Calculated properties

- Ir3Ge (I4/mcm), (101) surface, 8.8 Å film: r2SCAN surface energy 2.09 J/m2
- hcp Al (P63/mmc), (10-11) surface, 15.3 Å film: BLYP (remark: doubtful: it includes the strain energy of another functional's geometry) surface energy 0.28 J/m2; vs experiment: Al (Fm-3m): mean surface energy = 1.1 J/m² (300 K, approximate)
- NiPtBi₂ (P-3m1), (11-20) face, slab thickness = 6.4 Å: HSE06 (remark: doubtful: it includes the strain energy of another functional's geometry) surface energy 0.80 J/m2
- Pt2GeSi2 (P21/m), (010) surface, 7.2 Å film: HSEsol+SOC (remark: doubtful: it includes the strain energy of another functional's geometry) surface energy 1.60 J/m2
- ordered In₀.₂Al₀.₈P₀.₂Sb₀.₈ (I-4), (100) face, slab thickness = 14.4 Å: PBEsol surface energy 0.90 J/m2
- Ru2CoNi (R-3m), (11-20) surface, 3.9 Å film: r2SCAN (remark: doubtful) surface energy 2.62 J/m2
- TiNbMoZn (P4mm), (110) face, slab thickness = 4.6 Å: SevenNet-l3i5 (machine-learned potential) surface energy 1.58 J/m2
- Ba₂La₄As₃N₂ (I4/mmm), (101) face, slab thickness = 9.5 Å: r2SCAN surface energy 0.69 J/m2
- ordered In₀.₆Al₀.₄P₀.₆Sb₀.₄ (R3m), (11-20) face, slab thickness = 6.3 Å: PET-OMat-S+D3(BJ) (machine-learned potential) surface energy 0.70 J/m2
- BeCd₂SeTe₂ (Imm2), (010) face, slab thickness = 8.5 Å: r2SCAN surface energy 0.31 J/m2
- BaInGe (P3m1), (11-20) surface, 4.6 Å film: r2SCAN surface energy 0.65 J/m2
- KBa₂BiO₅ (Immm), (100) face, slab thickness = 8.6 Å: r2SCAN+rVV10 surface energy 0.68 J/m2
- Nb₃Pd₂ (I4/mmm), (101) face, slab thickness = 11.0 Å: HSE06 (remark: doubtful: it includes the strain energy of another functional's geometry) surface energy 2.41 J/m2
- BeHgS₂ (Pmn2₁), (100) face, slab thickness = 5.5 Å: PET-OMat-S (machine-learned potential) surface energy 0.24 J/m2
- ordered Hg₀.₇₅Zn₀.₂₅S (Cm), (010) face, slab thickness = 10.1 Å: MACE-MPA-0 (machine-learned potential) surface energy 0.19 J/m2
- LaScO3 (P21/m), (001) surface, 12.8 Å film: HSE06 surface energy 0.64 J/m2
- WPt₃ (P6₃/mmc), (10-10) face, slab thickness = 9.5 Å: SCAN+rVV10 (remark: doubtful: it includes the strain energy of another functional's geometry) surface energy 2.25 J/m2
- CdHgOSe (Pca21), (100) surface, 16.7 Å film: PBEsol surface energy 0.37 J/m2
- CoPt6Ni5 (Cmmm), (010) surface, 5.7 Å film: PET-OMat-S (machine-learned potential) surface energy 2.13 J/m2
- Au₂Ga₅ (C2/c), (001) face, slab thickness = 9.8 Å: r2SCAN surface energy 0.49 J/m2
- LaPtAuGa₂ (P4/nmm), (110) face, slab thickness = 8.7 Å: PET-OMAD-S (machine-learned potential) surface energy 0.98 J/m2
- CrIr3 (P63/mmc), (0001) surface, 4.3 Å film: vdW-DF-C09 (remark: doubtful: it includes the strain energy of another functional's geometry) surface energy 3.47 J/m2
- VIr2Zn (P4/mmm), (110) surface, 9.9 Å film: PET-OMAD-S (machine-learned potential) surface energy 2.56 J/m2
- HfPtCuIn (F-43m), (110) surface, 4.6 Å film: HSE06 (remark: doubtful: it includes the strain energy of another functional's geometry) surface energy 1.50 J/m2